crystal; symmetry; system; theory; remark; result; experimental value
CsTmZnSe3; No. 63; N-on-Se substitution, 4c position, (x, y, z) = (0, 0.95, 0.25); DD-RSH-CAM; "further charges may be stable; 4f levels left out"; "transition level above valence band (+3/0) 0.22 eV; transition level below conduction band (+3/0) 3.44 eV; transition level above valence band (0/-1) 0.88 eV; transition level below conduction band (0/-1) 2.78 eV"; -
O1-NiO2; -; Ni self-interstitial, at the chemical potentials of the host's decomposition phases; r²SCAN+rVV10 with HSE06 band edges; -; "formation energy with Fermi level at valence band top (charge +3) -2.69 eV; formation energy with Fermi level at valence band top (charge +2) -2.54 eV; formation energy with Fermi level at valence band top (charge +1) -0.06 eV"; -
SrVOSe2; C2/m; (201) surface, ending in Se over V; r2SCAN; -; work function 5.81 eV; -
Li2MoCl6; No. 148; -; r²SCAN+U+rVV10; -; "layer net moment 2 μB per formula unit; layer thickness between outermost nuclei 2.74 Å; layer strain when freed 0.0 %; layer spacing in the crystal 5.74 Å; shortest contact between layers 3.61 Å"; -
Cr3PtN; P-4m2; (100) surface, ending in CrPt over Cr2N; r2SCAN; -; work function 3.92 eV; -
Fr2ZrW3O12; No. 5; Pm-on-Zr substitution, in the growth limit that most favours this defect; r²SCAN with HSE06 band edges; -; formation energy with Fermi level in mid gap 1.35 eV; -
rock-salt CaS; Fm-3m; Y on Ca's site, in the growth that favours it most; r²SCAN with HSE06 band edges; -; "formation energy with Fermi level at valence band top (charge +1) -2.96 eV; formation energy with Fermi level at valence band top (charge 0) 0.41 eV"; -
GdRu2P2(101) surface; No. 139; P termination above Ru; r2SCAN; -; moment within spheres of topmost atoms (Gd) 7.06 μB; -
Co2Ni7(0001) surface; No. 162; 3 Ni termination above Co2Ni; r2SCAN; -; "moment within spheres of topmost atoms (Ni) 0.85 μB; moment within spheres of topmost atoms (Co) 2.00 μB"; -
AgIn5Se8; P-42m; In on Ag's site; r²SCAN+rVV10 with HSE06 band edges; further charges may be stable; "transition level above valence band (+2/+1) 1.12 eV; transition level below conduction band (+2/+1) 0.06 eV; transition level above valence band (+1/0) 1.17 eV; transition level below conduction band (+1/0) 0.02 eV"; -
Y3Mg3RhPtCu(10-10) surface; No. 174; a half layer of Mg termination above YMgCu, Mg and Rh and, on the other side, a half layer of Mg termination above Pt; r2SCAN; -; "mean surface energy 1.16 J/m²; mean tensile surface stress averaged over directions 0.7 N/m"; -
ordered Cd0.2Zn0.8Se(001) surface; No. 119; a half layer of Zn termination above Se, Zn, Se and Cd, from the bulk band edges; r2SCAN; -; electron affinity 4.09 eV; -
CuNbO3(001) surface; No. 14; a half layer of Cu2O2 termination above 2 O, Nb, Nb, 2 O and Cu2O2; r2SCAN; -; surface energy 0.72 J/m2; -
CaHfS3; No. 62; Nb-on-Hf substitution, in the growth limit that most favours this defect; r²SCAN with HSE06 band edges; further charges may be stable; formation energy with Fermi level in mid gap 0.74 eV; -
β-Si3N4; No. 176; N-site vacancy paired with a Ti-on-Si substitution; HSE06; -; "net spin moment (charge +3) 0 μB; net spin moment (charge +1) 0 μB; net spin moment (charge 0) 1 μB; net spin moment (charge -1) 0 μB; net spin moment (charge -2) 1 μB"; -
wurtzite GaN; No. 186; Fe-on-Ga substitution; r²SCAN with HSE06 band edges; -; "transition level above valence band (+2/+1) 0.15 eV; transition level below conduction band (+2/+1) 3.05 eV; transition level above valence band (+1/0) 0.53 eV; transition level below conduction band (+1/0) 2.67 eV; transition level above valence band (0/-1) 3.03 eV; transition level below conduction band (0/-1) 0.16 eV"; GaN (P63mc): defect level below the conduction band = 0.5 eV (for Fe, acceptor-like trap, approximate)
Ni4Au2Si7; C2/m; (010) surface, ending in Ni4Au2Si7 over Ni4Au2Si7; r2SCAN; -; "outer atoms move out from slab middle (Si) 0.02 Å; outer atoms move out from slab middle (Ni) -0.01 Å; outer atoms move out from slab middle (Au) -0.29 Å"; -
AlGeP; No. 156; Al-site vacancy, Wyckoff position 1a (0, 0, 0); r²SCAN with HSE06 band edges; further charges may be stable; "transition level above valence band (+1/0) 0.42 eV; transition level below conduction band (+1/0) 0.87 eV; transition level above valence band (0/-1) 0.74 eV; transition level below conduction band (0/-1) 0.55 eV; transition level above valence band (-1/-3) 1.11 eV; transition level below conduction band (-1/-3) 0.18 eV"; -
Lu2ZnO4(100) surface; No. 12; O termination above O and Lu, from the bulk band edges; r2SCAN; -; electron affinity 3.35 eV; -
Ca3Mg2Cu2Sb4(0001) surface; No. 164; Mg termination above Sb, from the bulk band edges; HSE06; -; electron affinity 2.29 eV; -
tilasite (CaMg(AsO4)F); -; Cl-on-O substitution, 8f site at (0.18, 0.44, 0.92), most favorable growth conditions for the defect; r²SCAN with HSE06 band edges; -; "formation energy with Fermi level at valence band top (charge +1) -1.50 eV; formation energy with Fermi level at valence band top (charge 0) 2.78 eV; formation energy with Fermi level at valence band top (charge -1) 6.72 eV"; -
AgCuIn2S4; No. 82; neutral S-site vacancy, in the sulfur-rich limit; r2SCAN; -; defect formation energy 2.01 eV; -
NaInGe2O6(110) surface; No. 15; O termination above InO; r2SCAN; -; "filled surface states above valence top 0.12 eV; tensile surface stress averaged over directions 1.5 N/m"; -
FePd7(114) surface; No. 139; FePd7 termination above FePd7; r2SCAN; -; tensile surface stress averaged over directions 2.2 N/m; -
Ni2Ta9S6(10-10) surface; No. 189; Ta termination above TaS; r2SCAN; -; work function 3.40 eV; -
HfOS; No. 198; O-site vacancy; HSE06; further charges may be stable; "transition level above valence band (+2/+1) 1.94 eV; transition level below conduction band (+2/+1) 2.07 eV; transition level above valence band (+1/0) 2.42 eV; transition level below conduction band (+1/0) 1.60 eV"; -
SrZrF6; No. 67; Al-on-Zr substitution; r²SCAN with HSE06 band edges; further charges may be stable; "zero phonon line (electron capture at charge 0) 6.67 eV; relaxation energy (electron capture at charge 0) 2.62 eV; mean phonon energy (electron capture at charge 0) 51 meV; lower bound on the Huang Rhys factor (electron capture at charge 0) 51.1; classical barrier to nonradiative capture (electron capture at charge 0) 1.57 eV; emission peak if radiative (electron capture at charge 0) 4.05 eV"; -
MgZnTe2; P-4m2; Co on Mg's site, in the growth that favours it most; r²SCAN+rVV10 with HSE06 band edges; further charges may be stable; formation energy with Fermi level in mid gap 0.43 eV; -
ScIr2Ga(111) surface; No. 123; ScIr2Ga termination above ScIr2Ga; r2SCAN; -; "outer atoms move out from slab middle (Sc) 0.14 Å; outer atoms move out from slab middle (Ga) 0.02 Å; outer atoms move out from slab middle (Ir) -0.13 Å"; -
Gd3GaO6; Cmc21; (010) surface, ending in 2 O over O and 3 Gd, from the bulk band edges; HSE06; -; ionization energy 6.79 eV; -
tetragonal YOF(100) surface; -; a half layer of YOF termination above YOF, from the bulk band edges; r2SCAN; -; electron affinity 0.08 eV; -
α-quartz SiO2; No. 154; interstitial H atom paired with a Mg-on-Si substitution; HSE06; -; "transition level above valence band (0/-1) 1.93 eV; transition level below conduction band (0/-1) 5.85 eV"; -